compound	space group	case	method	remark	result	experimental value
Co2O3	Ia-3	-	DFT-r2SCAN	without LO-TO splitting	highest zone-center phonon 725 cm-1	-
AuMn$_3$Ti$_2$	P6$_3$/mmc, #194	-	MACE-MPA-0 (machine-learned potential)	-	bulk modulus 149 GPa	-
Sr2SiCN4	C2/m	-1.6% biaxial strain in the (001) plane	DFT-PBEsol	without LO-TO splitting	highest zone-center phonon 2017 cm-1	-
MnO	R-3m	-	DFT-PBEsol	-	lattice constant a 3.147 Å; lattice constant c 7.285 Å; density 5.657 g/cm³; mean distance to the nearest neighbour 2.185 Å; shortest distance from O to its first shell of neighbours 2.185 Å; longest distance from O to its first shell of neighbours 2.185 Å	a = 4.45 Å (NaCl type, rhombohedrally distorted); MnO (Fm-3m): density 5.39 g/cm³ (single crystal, 298 K)
Zr2AgNi3In2	P-4m2	+3% uniaxial strain along [001]	PET-OMat-S (machine-learned potential)	-	volume 16.8 Å³/atom	-
BaSbAs$_2$	C2/m, #12	at a pressure of 4 GPa	DFT-r2SCAN	-	lattice constant a 10.10 Å; lattice constant b 7.800 Å; lattice constant c 6.090 Å; density 6.132 g/cm³; mean distance to the nearest neighbour 2.687 Å; shortest distance from As to its first shell of neighbours 2.439 Å	-
Nb$_4$BaO$_6$	P4/mmm, #123	-	DFT-r2SCAN	-	volume 13.1 Å³/atom	-
Fe$_3$N$_8$	R$\bar{3}$m, #166	parallel spin configuration	DFT (LDA)	-	largest spin moment on one atom 1.117 μB	-
PtBi2	C2/m	-	DFT-PBEsol	-	density of states within about 0.2 eV of the Fermi level 0.359 states/eV per atom; shear modulus (Hill average) 23.27 GPa; Young's modulus (Hill average) 62.73 GPa; Poisson's ratio (Hill average) 0.348; longitudinal speed of sound in a polycrystal 2.721 km/s; transverse speed of sound in a polycrystal 1.313 km/s	-
MnRbC$_3$N$_3$	Fm$\bar{3}$m, #225	-	PBEsol+SOC	-	density of states within about 0.4 eV of the Fermi level 0.233 states/eV per atom; largest spin moment on one atom 1.439 μB; largest orbital moment on one atom, in size 0.039 μB	-
VSeS	Pm, #6	ferromagnetic (001) sheets with alternating magnetization	v2-sregTM	-	magnetic moment 0.04 μB/atom	-
SnPb$_2$ZnS$_4$	C2/m, #12	-	LC-ωPBE	doubtful: the step to a band edge, which was taken from another method's bands, may not hold here	computed smallest direct gap 5.159 eV	-